Calculated properties

Compound & Space group & Case & Method & Remark & Result \\
\hline
low-cristobalite SiO$_{2}$(101) (single-silanol coverage: 4.9 nm⁻²) & - & band of the skeletal bend at C bonded to O and Ru (mixed with the skeletal bend at Ru bonded to six C and O; the highest in wavenumber of 3 such; 2 modes per cell) at the reacting site after the step Ru(chd)(CO)3 → Ru(chd)(CO)2* + CO (chd = 1,3-cyclohexadiene), 1.6 nm² supercell & rev-vdW-DF2 & such values missed their lab check in r2SCAN+rVV10; the product may have lower forms & intensity-weighted average harmonic wavenumber 557 1/cm \\
InGaZnO$_{4}$ (amorphous, surface OH: 6.9 nm⁻²) & - & band of the bend of OH bonded to Ga and In (the higher in wavenumber of 2 such; one mode per cell) at the reacting site after the step O-GaMe2* + H2O → O-GaMe(OH)* + CH4 (earlier: GaMe3 binds at O-H and loses Me as CH4), 1.2 nm² supercell & r2SCAN+rVV10 & such values missed their lab check in r2SCAN+rVV10; one small patch, and a learned potential made the glass; the product may have lower forms & harmonic vibrational frequency 1017 1/cm; harmonic wavenumber with deuterium substituted for hydrogen 761 1/cm \\
clean α-Al$_{2}$O$_{3}$(0001) surface & - & band of the Al-N stretch of N bonded to Al and two C (mixed with the motion of the slab's own bonds; symmetric N-C stretch of CH3 bonded to N; one mode per cell) at the reacting site after the step SiMe2(NMe2)2 → SiMe2(NMe2)* + NMe2*, 1.4 nm² supercell & rev-vdW-DF2 & such values missed their lab check in r2SCAN+rVV10; other bonds also changed, which the equation doesn't show; the product may have lower forms; less sure, as it couples to atoms that were held & harmonic vibrational frequency 636 1/cm \\
bare W(110) surface & - & band of the C-O stretch of CO bonded to Mo (the 3rd highest in wavenumber of 3 such; one mode per cell) at the reacting site after the step Mo(CO)6 → Mo(CO)5* + CO*, 1.1 nm² supercell & r2SCAN+rVV10 & such values missed their lab check in r2SCAN+rVV10; the product may have lower forms & harmonic vibrational frequency 2016 1/cm \\
bare Ir(111) surface & - & band of the Ir-C stretch of CH2 bonded to C and Ir (mixed with the skeletal bend at CH bonded to two C, Ir and Pt; skeletal bend at C bonded to three C and Pt; one mode per cell) at the reacting site after the step Pt(MeCp)Me3 → C9H15Pt* + H* (Pt(MeCp)Me3 dissociates at a C-H bond of the ring's methyl), 1.0 nm² supercell & rev-vdW-DF2 & such values missed their lab check in r2SCAN+rVV10; the product may have lower forms & harmonic vibrational frequency 460 1/cm \\
bare Mo(110) surface & - & band of the skeletal bend at O bonded to Al, C and two Mo (mixed with the rock of CH3 bonded to C; one mode per cell) at the reacting site after the step AlMe2(OiPr) → AlMe(OiPr)* + Me*, 1.1 nm² supercell & r2SCAN+rVV10 & such values missed their lab check in r2SCAN+rVV10; the product may have lower forms & harmonic vibrational frequency 541 1/cm; harmonic wavenumber with deuterium substituted for hydrogen 484 1/cm \\
zinc-blende GaP & F-43m & interstitial H next to interstitial H, charge 0, D2d symmetry, local vibrational mode: the 2nd highest of 3, mainly a rattling of the whole H2 molecule, 2-fold degenerate & r2SCAN & - & harmonic frequency 805 1/cm; harmonic frequency calculated in the 64-atom host supercell with one k-point 804 1/cm; harmonic frequency with both H atoms of the defect replaced by D 575 1/cm \\
fully passivated Si(100)-2×1 with one NH$_{2}$ on each dimer atom along one side of the row and one H on each along the other & - & band of the symmetric C-H stretch of CH3 bonded to C (3 modes per cell) at the reacting site after the step N-H* + Hf(NEtMe)4 → N-Hf(NEtMe)3* + HNEtMe, 1.2 nm² supercell & PBEsol & the product may have lower forms & intensity-weighted average harmonic wavenumber 2939 1/cm \\
β-Si3N4(0001) with 6.0 NH2 and 6.0 NH per nm² & - & band of the bend of NH bonded to two Si (mixed with the antisymmetric Si-N stretch of NH bonded to two Si; the lower in wavenumber of 2 such; one mode per cell) at the reacting site after the step Ru(chd)(CO)3 → Ru(chd)(CO)2* + CO (chd = 1,3-cyclohexadiene), 1.5 nm² cell & rev-vdW-DF2 & such values missed their lab check in r2SCAN+rVV10; the product may have lower forms & harmonic vibrational frequency 1128 1/cm \\
(2×2)-O/Ru(0001), 0.25 ML in hcp hollow sites & - & band of the antisymmetric C-H stretch of CH3 bonded to N (the lower in wavenumber of 2 such; 4 modes per cell) at the reacting site after the step Ti(NMe2)4 → Ti(NMe2)3* + NMe2*, 1.0 nm² supercell & rev-vdW-DF2 & such values missed their lab check in r2SCAN+rVV10; the product may have lower forms & intensity-weighted average harmonic wavenumber 2888 1/cm \\
GaN & - & Be$_\text{i}$–B$_\text{Ga}$ center, charge 0, C1 but nearly Cs symmetry, local vibrational mode: the 13th highest of 13, in a phonon gap & r2SCAN & its lab check passed, but had no case like this & harmonic frequency 371 1/cm; harmonic vibrational frequency with the defect's ¹¹B replaced by ¹⁰B 372 1/cm \\
AlN & - & Si$_\text{Al}$–B$_\text{Al}$ center, charge -1, C1 symmetry, local vibrational mode: the 2nd highest of 4, mainly a stretch of N-B, in a phonon gap & r2SCAN & its lab check passed, but had no case like this & harmonic frequency 605 1/cm \\
c-BN & - & H$_\text{i}$–C$_\text{B}$ center, charge 0, C3v symmetry, local vibrational mode: the 2nd highest of 2, a bend or wag of H across its bonds to C and N, 2-fold degenerate & RPBE at r2SCAN's lattice & - & harmonic frequency 1544 1/cm \\
wurtzite BeO & - & H$_\text{i}$–H$_\text{i}$ center, charge 0, C3v symmetry, local vibrational mode: the 3rd highest of 3, mainly a rattling of the whole H2 molecule & r2SCAN & - & harmonic frequency 1199 1/cm \\
monoclinic ZrO$_{2}$ & P2$_{1}$/c, monoclinic & Si$_\text{Zr}$–C$_\text{O}$ center, charge +3, at a 3-fold site of O, C1 symmetry, local vibrational mode: the highest of 3, mainly a stretch of O-C & RPBE at r2SCAN's lattice & its lab check passed, but had no case like this & harmonic frequency 1241 1/cm \\
cubic Y2O3 & Ia-3 & Al on Y's site next to a vacancy of O, charge +2, C1 symmetry, local vibrational mode: the highest of 3 & HSE06 at r2SCAN's lattice & its lab check passed, but had no case like this; the structure may be metastable in r2SCAN & harmonic frequency 669 1/cm \\
hydroxylated monoclinic HfO2(-111), with 2.3 terminal OH and 2.3 bridging OH per nm² & - & band of the bend of OH bonded to two Hf (the higher in wavenumber of 2 such; one mode per cell) at the reacting site after the step O-H* + ZrCl4 → O-ZrCl3* + HCl, 1.3 nm² cell & rev-vdW-DF2 & such values missed their lab check in r2SCAN+rVV10; the product may have lower forms & harmonic vibrational frequency 1078 1/cm \\
bare Al(111) surface & - & band of the Al-Mo stretch of Mo bonded to four Al, two Cl and O (mixed with the motion of the slab's own bonds; one mode per cell) at the reacting site after the step MoO2Cl2 → MoOCl2* + O*, 1.1 nm² supercell & rev-vdW-DF2 & such values missed their lab check in r2SCAN+rVV10; the product may have lower forms; less sure, as it couples to atoms that were held & harmonic vibrational frequency 295 1/cm \\
4H-SiC & P6$_{3}$mc, hexagonal & S$_\text{C}$–P$_\text{Si}$ center, 4H polytype, charge +1, Cs symmetry, local vibrational mode: the 2nd highest of 3, mostly of atoms other than the defect's P, in a phonon gap & RPBE at r2SCAN's lattice & its lab check passed, but had no case like this & harmonic frequency 682 1/cm \\
2H-WSe$_{2}$ & P6$_{3}$/mmc, hexagonal & V$_\text{W}$–O$_\text{Se}$ center, 2H polytype, at the measured lattice, charge -3, Cs symmetry, local vibrational mode: the 3rd highest of 4 & HSE06 & may lie within the host's longitudinal optical band & harmonic frequency 331 1/cm \\
cubic Sc$_{2}$O$_{3}$ & - & N$_\text{O}$–F$_\text{O}$ center, charge -1, C1 symmetry, local vibrational mode: the only one, mainly a stretch of Sc-N & HSE06 at r2SCAN's lattice & its lab check passed, but had no case like this; may lie within the host's longitudinal optical band & harmonic frequency 741 1/cm \\
GaAs(110), with one OH on each top Ga and one H on each top As & - & band of the O-H stretch of OH bonded to Ga (the higher in wavenumber of 2 such; one mode per cell) at the reacting site after the step O-H* + SiMe3(NMe2) → O-SiMe3* + HNMe2, 1.4 nm² cell & PBEsol & the product may have lower forms & harmonic vibrational frequency 3687 1/cm \\
Si2N2O & Cmc21 & B on Si's site, charge +1, C1 symmetry, local vibrational mode: the 2nd highest of 3, mostly of atoms other than the defect's B, in a phonon gap & PBEsol at r2SCAN's lattice & its lab check passed, but had no case like this & harmonic frequency 847 1/cm \\
MgO & - & H$_\text{i}$–Ga$_\text{Mg}$ center, charge 0, C3v symmetry, local vibrational mode: the highest of 2, mainly a stretch of Ga-H & HSE06 at r2SCAN's lattice & - & harmonic frequency 2331 1/cm \\
bare Rh(111) & - & band of the symmetric C-H stretch of CH3 bonded to three Rh (one mode per cell) at the reacting site after the step InMe3 → InMe2* + Me*, 1.0 nm² cell & rev-vdW-DF2 & such values missed their lab check in r2SCAN+rVV10; the product may have lower forms & harmonic vibrational frequency 2693 1/cm \\